Compound & Space group & Functional & Net moment [μB/atom] \\
\hline
MnFe$_{2}$Co$_{3}$ & Cmmm, No. 65 & DFT-r2SCAN & 2.4 \\